Computed values

formula & system & theory & remark & result \\
\hline
Si(100)-(2×1), with one F on each dimer atom & etch step (*Si)2CF2 + HF(g) → (*Si)CHF2 + *SiF (HF breaking the C-Si back bond; once the site has reacted with 1 F2; C in place of the reacting Si atom), 1.18 nm² cell & HSE06-D3(BJ)//r2SCAN+rVV10 with a ωB97M-V cluster correction & not checked against measurements & energy of adsorption before reaction (negative = favourable) -0.26 eV; reaction energy from separated reactants to product -1.22 eV \\
α-cristobalite SiO$_2$(101) with 4.9 single Si-OH groups per nm² & reaction O-Hf(NEtMe)3* + H2S → O-Hf(NEtMe)2(SH)* + HNEtMe (co-reactant's ligand exchange; following O-H* + Hf(NEtMe)4 → O-Hf(NEtMe)3* + HNEtMe; the grafted Hf is bonded to one O and one OH of the surface), 1.63 nm² slab cell & r2SCAN+rVV10 & not checked against measurements & ΔE$_{ads}$ before reaction (negative if bound) -0.48 eV; energy change on going from the separated reactants to the separated products -0.22 eV; energy of the separated products relative to the separated reactants, at the best site found -0.48 eV; energy change from separated reactants to products still adsorbed on the surface -0.67 eV; desorption energy of the gas-phase product 0.45 eV \\
(01$\bar{1}$2) face of α-AlF$_3$ after addition of one AlF$_3$ formula unit & ligand transfer F* + SiBr4 → Br* + SiFBr3, which hands Br to the added Al atom (originally bonded to 5 F), lateral cell area of 1.92 nm² & HSE06-D3(BJ)//r2SCAN+rVV10 & not checked against measurements & adsorption energy of the reactant in the initial state, negative when bound -0.76 eV; reaction energy with products still adsorbed, relative to the separated reactants -0.47 eV; reaction energy with the surface in its lowest-energy configuration found, separated reactants to separated products -0.17 eV \\
hydroxylated (010) surface of β-Ga$_2$O$_3$ with terminal and bridging OH densities of 5.8 and 5.8 nm⁻², respectively & reaction O-H* + SnMe4 → O-SnMe3* + CH4 (first ligand exchange), 1.37 nm² slab cell & r2SCAN+rVV10 & not checked against measurements & ΔE$_{ads}$ before reaction (negative if bound) -0.65 eV; energy change on going from the separated reactants to the separated products -1.08 eV; energy of the separated products relative to the separated reactants, at the best site found -1.20 eV; energy change from separated reactants to products still adsorbed on the surface -1.30 eV; desorption energy of the gas-phase product 0.23 eV \\
otherwise H-saturated Ge(110) & reaction Sb(CH3)3(g) → Sb(CH3)2* + CH3* (dissociative adsorption) at two bonded surface atoms (bare Ge and bare Ge), 1.36 nm² slab cell & RPBE//r2SCAN+rVV10 & not checked against measurements & ΔE$_{ads}$ before reaction (negative if bound) -0.14 eV; reaction energy relative to the separated reactants -0.84 eV \\
β-phase Si$_3$N$_4$ (0001) surface functionalized with NH$_2$ at 6.0 groups/nm² and NH at 6.0 groups/nm² & etch step (*N)SiF3 + H2(g) → *NH + SiHF3(g) (H2 breaking the last Si-N back bond; once the site has reacted with 2 HF; the site also has a dative bond), periodic slab with a lateral area of 1.50 nm² & HSE06-D3(BJ)//r2SCAN+rVV10 & not checked against measurements; the reference surface relaxed to a lower form & energy of adsorption before reaction (negative = favourable) -0.08 eV; ΣE(isolated products) − ΣE(isolated reactants) 0.71 eV; relative energy of the adsorbed product state (separated reactants = 0) 0.10 eV; desorption energy E$_{des}$ of the volatile product 0.61 eV \\
otherwise H-covered 4H-SiC(0001) & reaction NH3(g) → NH2* + H* (dissociative adsorption) at two neighbouring top atoms (bare Si and bare Si), 0.98 nm² cell & RPBE//r2SCAN+rVV10 & not checked against measurements; its electronic state is in doubt & ΔE$_{ads}$ before reaction (negative if bound) -1.21 eV; reaction energy relative to the separated reactants -2.98 eV \\
hydroxyl-covered α-Al$_2$O$_3$(0001) surface bearing 15.3 bridging OH groups nm⁻² & reaction O-H* + B2H6 → O-B2H5* + H2 (first ligand exchange), 1.37 nm² slab cell & HSE06-D3(BJ)//r2SCAN+rVV10 & not checked against measurements & ΔE$_{ads}$ before reaction (negative if bound) -0.44 eV; energy of the separated products relative to the separated reactants, at the best site found -0.90 eV \\
hydroxylated HfO$_2$ (monoclinic) (001), 7.6 bridging OH/nm^2 & reaction O-H* + MoO2Cl2 → O-MoO2Cl* + HCl (first ligand exchange), 1.06 nm² slab cell & r2SCAN+rVV10 & not checked against measurements & ΔE$_{ads}$ before reaction (negative if bound) -2.10 eV; energy change on going from the separated reactants to the separated products -1.43 eV; energy change from separated reactants to products still adsorbed on the surface -1.81 eV; desorption energy of the gas-phase product 0.38 eV \\
hydrogen-covered silicon (001) 2×1 surface & reaction SiHCl(g) + H* → SiH2Cl* (insertion in a surface bond) at a surface Ge atom next to Ge, 2.36 nm² slab cell & ωB97M-V//r2SCAN+rVV10 with a CCSD(T) cluster correction & not checked against measurements & ΔE$_{ads}$ before reaction (negative if bound) -0.70 eV; reaction energy relative to the separated reactants -2.52 eV \\
bare tetragonal SrTiO3(001), TiO2-ended & etch step *Ti + *OH + HF(g) → *Ti-F + H2O(g) (HF turning OH into H2O, with its F going to Ti; once the site has reacted with 1 HF), 1.21 nm² cell & ωB97M-V//r2SCAN+rVV10 & not checked against measurements & adsorption energy of the reactant in the initial state, negative when bound -0.94 eV; energy change of reaction, separated reactants to products after desorption -0.51 eV; reaction energy with products still adsorbed, relative to the separated reactants -1.06 eV; desorption energy of the volatile product 0.54 eV \\
bare alpha-MoO$_3$(010) & ligand transfer O* + NbCl5 → O-NbCl4* + Cl*, which hands Cl to a top Mo atom (originally bonded to 6 O), lateral cell area of 1.29 nm² & rev-vdW-DF2//r2SCAN+rVV10 & not checked against measurements; the slab may be too thin & adsorption energy of the reactant in the initial state, negative when bound -0.65 eV; reaction energy from the separated reactants to the product 0.57 eV \\
2×2-reconstructed GaN(0001) surface with N adatoms and H coverage & reaction SiH4(g) + H* → SiH3* + H2(g) (exchange with a surface group; the molecule's Si atom gives one of its own H atoms to the leaving group, and takes the surface's) at a surface N adatom, 1.05 nm² slab cell & r2SCAN+rVV10 & not checked against measurements & ΔE$_{ads}$ before reaction (negative if bound) -0.25 eV; energy change on going from the separated reactants to the separated products -0.50 eV \\
fluorinated wurtzite ZnO(10-10), with 11.9 F per nm² & ligand transfer F* + NbCl5 → Cl* + NbFCl4, which hands Cl to a top Zn atom (originally bonded to 4 F and 1 O), 1.34 nm² cell & rev-vdW-DF2//r2SCAN+rVV10 & not checked against measurements; a ligand has nearly transferred in the adsorbed state; the surface is metastable, as it has a lower form & adsorption energy of the reactant in the initial state, negative when bound -1.32 eV \\